Calculated properties

gas-phase reaction Hf(CH3O)(MeCp)2(CH3) + SiH3OH → Hf(OSiH3)(CH3O)(MeCp)(CH3) + MeCpH, second reactant: a molecular model of a lone silanol, in its smallest model; surface modeled: silica; MeCpH: 1-methylcyclopentadiene | ωB97M-V//ωB97X-D3(BJ) (remark: not checked against measurements) | enthalpy of reaction at 298 K: -19.8 kJ/mol | reaction free energy ΔG at 100 °C and 1 bar: -36.1 kJ/mol | reaction free energy ΔG at 200 °C and 1 bar: -39.3 kJ/mol | reaction free energy ΔG at 300 °C and 1 bar: -42.2 kJ/mol | reaction free energy ΔG at 400 °C and 1 bar: -44.9 kJ/mol
the gas-phase reaction HCl + SiH3OSiOSiH3 → SiHCl(OSiH3)2, second reactant: a molecular model of a twofold Si, which is a silylene; surface modeled: silica | PBE0-D3(BJ)//ωB97X-D3(BJ) (remark: not checked against measurements) | enthalpy of reaction at 298 K: -252.7 kJ/mol
the gas-phase reaction InCl2(NHtBu) → InCl2(NH2) + Me2C=CH2 | CCSD(T)//PBE0-D3(BJ) (remark: not checked against measurements) | reaction enthalpy at 298 K: 67.9 kJ/mol
gas-phase reaction MoOF4 + Si(NH2)3 → MoOF3 + SiF(NH2)3, second reactant: a molecular model of a K centre, which is a threefold Si with an unpaired electron; surface modeled: silicon nitride | CCSD(T)//ωB97X-D3(BJ) (remark: not checked against measurements; the pair has a much lower bound form, so the molecule may stay on the site instead) | enthalpy of reaction at 298 K: -264.1 kJ/mol
gas-phase reaction HfCp2Cl2 + Si(OH)(CH3)(OSiH3)2 → Hf(OSi(CH3)(OSiH3)2)CpCl2 + CpH, second reactant: a molecular model of a silanol beside a methyl; surface modeled: a low-k organosilicate | PW6B95-D3(BJ)//ωB97X-D3(BJ) (remark: not checked against measurements) | enthalpy of reaction at 298 K: -19.2 kJ/mol
the gas-phase oxidative addition RhCl(CO) + H2 → RhH2Cl(CO) | CCSD(T)//ωB97X-D3(BJ) (remark: the same calculation in ωB97M-V missed its lab check on transition metals' reaction enthalpies) | enthalpy of reaction at 298 K: -134.4 kJ/mol
the gas-phase reaction TaCl3 → TaCl2 + Cl | optB88-vdW//PBE0-D3(BJ) (remark: a ground state's spin is unsure) | reaction enthalpy at 298 K: 474.4 kJ/mol
gas-phase ligand exchange SiCl4 + Al(N(CH3)2)3 → SiCl3N(CH3)2 + Al(N(CH3)2)2Cl | ωB97M-V//ωB97X-D3(BJ) (remark: not checked against measurements) | enthalpy of reaction at 298 K: -72.8 kJ/mol | reaction free energy ΔG at 100 °C and 1 bar: -86.9 kJ/mol | reaction free energy ΔG at 200 °C and 1 bar: -90.4 kJ/mol | reaction free energy ΔG at 300 °C and 1 bar: -93.7 kJ/mol | reaction free energy ΔG at 400 °C and 1 bar: -97.0 kJ/mol
gas-phase ligand-exchange reaction MoCl5 + AlH3 → MoHCl4 + AlH2Cl | PW6B95-D3(BJ)//ωB97X-D3(BJ) (remark: not checked against measurements) | enthalpy of reaction at 298 K: -102.6 kJ/mol
gas-phase reaction RuCp2 + C6H5OH → Ru(OC6H5)Cp + CpH, second reactant: a molecular model of a phenolic hydroxyl; surface modeled: an oxidised carbon mask, or a resist | PW6B95-D3(BJ)//ωB97X-D3(BJ) (remark: not checked against measurements; the new group bends back onto the metal, which a surface may not allow) | enthalpy of reaction at 298 K: 230.9 kJ/mol
gas-phase reaction Ru(tBu-amd)2(CO)2 + H2 → RuH(tBu-amd)(CO)2 + HtBu-amd, tBu-amd: N,N'-di-tert-butylacetamidinato | r2SCAN-D4//PBE0-D3(BJ) (remark: not checked against measurements) | reaction enthalpy at 298 K: 54.6 kJ/mol
gas-phase reaction SiCl(CH3)3 + Si(OH)(CH3)(OSiH3)2 → Si(CH3)(OSiH3)2(OSi(CH3)3) + HCl, second reactant: a molecular model of a silanol beside a methyl; surface modeled: a low-k organosilicate | PBE0-D3(BJ)//ωB97X-D3(BJ) (remark: not checked against measurements) | enthalpy of reaction at 298 K: -16.2 kJ/mol
gas-phase reaction CH2F2 → CHF2 + H | CCSD(T)//PBE0-D3(BJ) (remark: not checked against measurements) | reaction enthalpy at 298 K: 425.2 kJ/mol
gas-phase reaction BH2OC(CH3)(CHC(CH3)(O)) → CH3C(O)CHCCH2 + BH2OH | ωB97M-V//PBE0-D3(BJ) (remark: not checked against measurements) | reaction enthalpy at 298 K: 203.4 kJ/mol
the gas-phase silylation MoCl4 + SiH2Cl2 → Mo(SiHCl2)Cl3 + HCl | ωB97M-V//ωB97X-D3(BJ) (remark: not checked against measurements) | enthalpy of reaction at 298 K: 69.9 kJ/mol | reaction free energy ΔG at 100 °C and 1 bar: 73.4 kJ/mol | reaction free energy ΔG at 200 °C and 1 bar: 75.0 kJ/mol | reaction free energy ΔG at 300 °C and 1 bar: 76.7 kJ/mol | reaction free energy ΔG at 400 °C and 1 bar: 78.3 kJ/mol
the gas-phase reaction AsH2(OMe) → AsH + MeOH | CCSD(T)//PBE0-D3(BJ) (remark: not checked against measurements) | reaction enthalpy at 298 K: 128.8 kJ/mol
silylation channel of the gas-phase NbF5 + Si2Cl6 reaction leading to Nb(SiCl3)F4 + SiCl3F | PBE0-D3(BJ)//ωB97X-D3(BJ) (remark: not checked against measurements) | enthalpy of reaction at 298 K: 23.5 kJ/mol
the gas-phase reaction ZrCp2Cl2 → ZrCpCl2 + Cp | ωB97M-V//PBE0-D3(BJ) (remark: not checked against measurements) | reaction enthalpy at 298 K: 370.3 kJ/mol
gas-phase reaction Si(NEt2)4 → SiH(NEt2)3 + EtN=CHMe | PBE0-D3(BJ) (remark: not checked against measurements) | reaction enthalpy at 298 K: 147.2 kJ/mol | reaction entropy at a temperature of 298 K and a pressure of 1 bar: 241 J/(mol K)
gas-phase reaction AlH2(CH3) → AlH2 + CH3 | ωB97M-V//PBE0-D3(BJ) (remark: not checked against measurements) | reaction enthalpy at 298 K: 354.3 kJ/mol
vapor-phase conversion of PtCl2(CO)2 into PtHCl2I(CO)2 via HI oxidative addition | PBE0-D3(BJ)//ωB97X-D3(BJ) (remark: the same calculation in ωB97M-V missed its lab check on transition metals' reaction enthalpies) | enthalpy of reaction at 298 K: 77.7 kJ/mol
gas-phase reaction InH2I → InH + HI | CCSD(T)//PBE0-D3(BJ) (remark: not checked against measurements) | reaction enthalpy at 298 K: 138.3 kJ/mol
gas-phase protolysis Ni(CH2CHCH2)Cp + HI → NiCpI + CH3CHCH2 | PBE0-D3(BJ)//ωB97X-D3(BJ) (remark: the same calculation in ωB97M-V missed its lab check on transition metals' reaction enthalpies) | enthalpy of reaction at 298 K: -98.4 kJ/mol
vapor-phase conversion of Ru(CO)3 into RuH(CH3)(CO)3 via CH4 oxidative addition | PW6B95-D3(BJ)//ωB97X-D3(BJ) (remark: the same calculation in ωB97M-V missed its lab check on transition metals' reaction enthalpies) | enthalpy of reaction at 298 K: -46.4 kJ/mol
the gas-phase reaction RhCl3 + SiH4 → RhHCl2 + SiH3Cl | ωB97M(2)//PBE0-D3(BJ) (remark: not checked against measurements; a ground state's spin is unsure) | reaction enthalpy at 298 K: -87.4 kJ/mol
gas-phase ligand exchange Cu(Me-amd) + BH3 → CuH + BH2N(C(CH3)(NCH3))(CH3), Me-amd: N,N'-dimethylacetamidinate | PBE0-D3(BJ)//ωB97X-D3(BJ) (remark: not checked against measurements) | enthalpy of reaction at 298 K: -114.6 kJ/mol
the gas-phase reaction CH3CH(CH3)NCHCH3 → CH3CHCH3 + CH3CHN | optB88-vdW//PBE0-D3(BJ) (remark: not checked against measurements) | reaction enthalpy at 298 K: 297.6 kJ/mol
the gas-phase reaction In(OEt)3 → In(OH)(OEt)2 + C2H4 | CCSD(T)//PBE0-D3(BJ) (remark: not checked against measurements) | reaction enthalpy at 298 K: 49.1 kJ/mol
gas-phase ligand exchange between Ta(N(CH3)2)5 and SiH4 yielding Ta(N(CH3)2)4(SiH3) and HN(CH3)2 | r2SCAN-D4//ωB97X-D3(BJ) (remark: not checked against measurements) | enthalpy of reaction at 298 K: 65.1 kJ/mol
gas-phase reaction SiCl(CH3)3 + cyclo[NHSiH2NHSiH2] → Si(CH3)3(NHSiH2NHSiH2Cl), second reactant: a molecular model of a silazane ring of two Si; surface modeled: silicon nitride | r2SCAN-D4//ωB97X-D3(BJ) (remark: not checked against measurements; a structure keeps a stray imaginary mode) | enthalpy of reaction at 298 K: -95.7 kJ/mol
the gas-phase reaction SiH3(CH2Ph) → SiH2 + toluene | CCSD(T)//PBE0-D3(BJ) | reaction enthalpy at 298 K: 224.6 kJ/mol
the gas-phase addition MoOCl4 + CH3OH → Mo(CH3O)(OH)Cl4 | ωB97M-V//ωB97X-D3(BJ) (remark: not checked against measurements) | enthalpy of reaction at 298 K: 18.7 kJ/mol | reaction free energy ΔG at 100 °C and 1 bar: 76.1 kJ/mol | reaction free energy ΔG at 200 °C and 1 bar: 91.8 kJ/mol | reaction free energy ΔG at 300 °C and 1 bar: 107.3 kJ/mol | reaction free energy ΔG at 400 °C and 1 bar: 122.6 kJ/mol